Calculated properties

oxygen adlayer on an Os(0001) slab at +4% strain with the second metal layer replaced by Rh | HSE06 (our DFT code, free layers: 2, k points: 12, layers: 4) | O adsorption energy at 1/4 ML: -3.34 eV | change in work function at 1/4 ML: -0.08 eV
insertion of SiHCl into the H3Ge–OH bond | CCSD(T) at the basis limit | binding energy of the complex: 77.27 kJ/mol | insertion barrier: -46.21 kJ/mol | reaction energy: -282.41 kJ/mol
In-doped a-Ti0.33(Si,Ge)0.67/Si0.5Ge0.5 contact (sample 4, dopant on Ge site 4 in plane 3, next to 1 Ti, 1 Ge and 3 Si) | r2SCAN (VASP, relaxed, cells: 2, spin orbit: False) | segregation energy from the bulk: -0.66 eV | shift of the electron barrier: 0.431 eV | volume added by the dopant: 6.69 Å³
O adsorbed on monolayer Ir on Pd(111) under +0.5% strain | the mean of r2SCAN and BEEF-vdW | O adsorption energy at 1/4 ML: -2.25 eV | O adsorption energy from 1/4 to 1/2 ML: -1.71 eV | O adsorption energy from 1/2 to 1 ML: -0.85 eV | change in work function at 1/4 ML: 0.11 eV | upright O vibration at 1/4 ML: 431 cm⁻¹ | energy of swapping the top two layers under oxygen: 0.13 eV/atom